DFT results

La1 Sb1 Te1 (I4/mmm); r2SCAN+rVV10; net moment 0.0 μB/atom